Calculated properties

- Sb4Te2Se (C2/m), neutral Te vacancy (site 1 of 2), 42-atom cell, from the pure elements: rVV10 defect formation energy 1.60 eV
- tetragonal MgLa2Y (I-4m2): r2SCAN+rVV10 calculated band-gap energy 0.00 eV
- orthorhombic V2CrRh5 (Amm2): r2SCAN (remark: not the ground state; doubtful: two programs disagree under PBEsol) highest spin moment of any atom 2.805 Bohr magnetons
- CrCoPt2 (I4/mmm), (100) surface, 3.7 Å film: PBEsol+SOC (remark: not the ground state) magnetic moment 1.56 μB/atom
- (001) tetragonal Co8Cu surface (I4/mmm), film 5.2 angstroms in thickness: r2SCAN avg. NN distance rNN 2.445 Å, z_max − z_min of the slab's atomic positions 3.648 Å, closest atom–atom distance 2.427 Å
- triclinic PdGaF6 (P-1): HSE06 calculated band-gap energy 0.00 eV
- monoclinic PbTiO3 (P21/m): HSE06+D3 hole effective mass mh* harmonically averaged over directions 1.083 m0
- (100) tetragonal RuPt4Pd3 surface (I4/mmm), film 9.7 angstroms in thickness: HSE06 work function 5.34 eV